crystal; case; functional; remark; result
(-111)-oriented monoclinic HfO2 after surface hydroxylation (2.3 × 10¹⁴ terminal and 2.3 × 10¹⁴ bridging OH groups/cm²); "N atom (in C4H12N2Sb; bonded to 2 C and Sb, and to Hf of the surface; one of 2 alike) of the adsorbed product of the step O-H* + Sb(NMe2)3 → O-Sb(NMe2)2* + HNMe2, surface coverage 0.76 nm⁻²"; r2SCAN on r2SCAN+rVV10 geometries; "the product may have lower forms; less sure, as electrons probably drifted into a level that the hole pulls down"; "q_Bader(N) with the core hole (hole charge included) -1.19 e; change in adsorbate Bader electron population from the ground state to the core-hole state (overestimates electron transfer) 0.22"
clean p(2×2)-reconstructed Si0.5Ge0.5(100) surface with asymmetric dimers; N atom (bonded to 2 C and Si, and to Si of the surface) of intact adsorbed SiMe2(NMe2)2, surface coverage 0.82 nm⁻²; r2SCAN on r2SCAN+rVV10 geometries; "one random arrangement of the alloy; at best metastable, as a reacted form is lower"; "Bader charge on N in the ground state -1.59 e; q_Bader(N) with the core hole (hole charge included) -1.38 e; change in adsorbate Bader electron population from the ground state to the core-hole state (overestimates electron transfer) 0.21"
clean (10-10)-oriented AlN surface; "N atom (in C4H12N2Sn; bonded to 2 C and Sn, and to Al of the surface) of reacted Sn(NMe2)4 (split into C4H12N2Sn (on Al and N), C2H6N (on Al and N) and C2H6N (on Al)), surface coverage 0.59 nm⁻²"; r2SCAN on r2SCAN+rVV10 geometries; other products may be lower; "Bader charge on N in the ground state -1.39 e; q_Bader(N) with the core hole (hole charge included) -1.28 e; change in adsorbate Bader electron population from the ground state to the core-hole state (overestimates electron transfer) 0.19"
wurtzite ZnO(10-10) hydroxylated to 3.0 terminal and 3.0 bridging OH plus 3.0 adsorbed H2O per nm²; "N atom (in C8H24N4Ta; bonded to 2 C and Ta; one of 4 alike) of the adsorbed product of the step O-H* + Ta(NMe2)5 → O-Ta(NMe2)4* + HNMe2, surface coverage 0.75 nm⁻²"; r2SCAN on r2SCAN+rVV10 geometries; the product may have lower forms; "Bader charge on N in the ground state -1.26 e; q_Bader(N) with the core hole (hole charge included) -1.20 e; change in adsorbate Bader electron population from the ground state to the core-hole state (overestimates electron transfer) 0.15; range of initial-state N 1s core-level shifts among like atoms (max − min) 0.32 eV"
Pt(111)/monoclinic HfO2(010)/Pt(111) stack; "added N atom (bonded to 3 Pt at 2.03 to 2.11 Å and 2 Hf at 2.36 to 2.74 Å; 1.2 Å outside the electrode's outer plane) at interstitial N (1.2 Å outside the electrode's outer plane) in a stack"; r2SCAN; one small model of the interface; Bader charge on N in the ground state -1.04 e
gallium mononitride; complex formed by a cadmium substitutional on gallium and a gallium self-interstitial (Cd_Ga–Ga_i), charge +2, atom: N with 3 Ga at 1.88 to 1.96 Å and 1 Cd at 2.05 Å, 2.1 Å from the defect; r2SCAN; -; "ground-state Bader charge of N -1.56 e; defect-induced change in the Bader charge on nitrogen 0.05 e"
pristine (001) facet of C54-type TiSi2; N atom (bonded to H, C and Si, and to Si of the surface) of intact adsorbed SiH2(NHtBu)2, surface coverage 0.64 nm⁻²; r2SCAN on r2SCAN+rVV10 geometries; "the thin slab distorts; the surface is metastable, as it has a lower form; at best metastable, as a reacted form is lower"; "Bader charge on N in the ground state -1.60 e; q_Bader(N) with the core hole (hole charge included) -1.42 e; change in adsorbate Bader electron population from the ground state to the core-hole state (overestimates electron transfer) 0.53"
clean Ge(100)-p(2×2) with buckled dimers; "N atom (bonded to 2 C and Sn; one of 2 alike) of intact adsorbed Sn(NMe2)4, surface coverage 0.78 nm⁻²"; r2SCAN on r2SCAN+rVV10 geometries; "at best metastable, as a reacted form is lower; less sure, as electrons probably drifted into a level that the hole pulls down"; "q_Bader(N) with the core hole (hole charge included) -1.20 e; change in adsorbate Bader electron population from the ground state to the core-hole state (overestimates electron transfer) 0.43"